Calculated properties

Crystal	System	Functional	Remark	ΔE_vac vs. the unmodified surface (referenced to the potential deep in the slab) [eV]
initially clean anatase TiO2(101) after substitution of 2.6 O atoms per nm², each by 2 Br	lateral cell area of 1.16 nm²	r2SCAN+rVV10	-	0.88
H-terminated Si(111) (one H per top Si atom) with 1.7 H per nm² additionally adsorbed	lateral cell area of 1.15 nm²	HSE06//r2SCAN+rVV10	a rebuilt layer, which a real surface needn't reach; r2SCAN+rVV10 missed its lab check on level shifts	0.14
initially clean, siloxane-terminated α-quartz SiO2(0001) with 2.8 O/nm² replaced by F (2 F per O)	lateral cell area of 1.44 nm²	r2SCAN+rVV10	a rebuilt layer, which a real surface needn't reach	0.38
Cl/β-Si3N4(10-10) (3.0 adatoms per nm² on the initially bare surface)	lateral cell area of 1.32 nm²	r2SCAN+rVV10	a rebuilt layer, which a real surface needn't reach	-0.07
fluorinated wurtzite ZnO(0001) surface with 5.6 bridging F atoms per nm², following uptake of 3.7 HF molecules per nm²	lateral cell area of 1.08 nm²	RPBE//r2SCAN+rVV10	a rebuilt layer, which a real surface needn't reach; the polar slab has an unscreened field	-0.93
initially bare α-Al2O3(0001), after adsorbing 0.7 HF per nm²	1.37 nm² cell	rev-vdW-DF2//r2SCAN+rVV10	-	0.57
initially bare m-HfO2(-111) at an oxygen replacement density of 1.5 nm⁻², with 2 Cl taking the place of each O	lateral cell area of 1.31 nm²	HSE06//r2SCAN+rVV10	-	0.61
initially clean amorphous InGaZnO4 with 6.0 O atoms per nm² replaced by S	lateral cell area of 1.16 nm²	HSE06//r2SCAN+rVV10	a rebuilt layer, which a real surface needn't reach; one patch of a glass that a learned potential made	-0.07